Computed values

| Compound | Case | Method | Remark | Result |
|---|---|---|---|---|
| NH on Ti5Si3(0001) with mixed Si/Ti termination | 1.44 nm² cell | RPBE//rev-vdW-DF2 | not checked against measurements; the surface itself rearranges; its magnetic state may differ from rev-vdW-DF2's; the program warned about an electronic state | integral formation energy per adsorbate at 12.5 nm⁻², NH3(g)/H2(g) references -0.09 eV; integral formation energy per adsorbate at 14.6 nm⁻², NH3(g)/H2(g) references 0.00 eV |
| layer of adsorbed CH3C on the Si-terminated PtSi(011) slab (axes labelled so that b < a < c) | 1.58 nm² cell | RPBE//rev-vdW-DF2 | not checked against measurements; the surface itself rearranges | integral formation energy per adsorbate at 2.5 nm⁻², CH4(g)/H2(g) references 3.01 eV; integral formation energy per adsorbate at 3.8 nm⁻², CH4(g)/H2(g) references 3.02 eV; integral formation energy per adsorbate at 7.6 nm⁻², CH4(g)/H2(g) references 3.24 eV; integral formation energy per adsorbate at 8.9 nm⁻², CH4(g)/H2(g) references 3.47 eV |
| an adlayer of NH on Si-terminated NbSi2(10-12) | 1.53 nm² cell | rev-vdW-DF2 | not checked against measurements; the surface itself rearranges; lies above a mixture of thinner and denser layers in rev-vdW-DF2 | integral formation energy per adsorbate at 11.7 nm⁻², NH3(g)/H2(g) references -0.55 eV |
| adlayer of acac on Sc/Si-terminated ScSi(010) (axes c < a < b) | 1.6 nm² cell, acac: acetylacetonate | r2SCAN+rVV10//rev-vdW-DF2 | not checked against measurements; the program warned about an electronic state; may be far too high, as forms that rebuild the surface were set aside | mean formation energy per adsorbate at 4.4 per nm², referenced to CH4(g), H2O(g) and H2(g) 3.70 eV |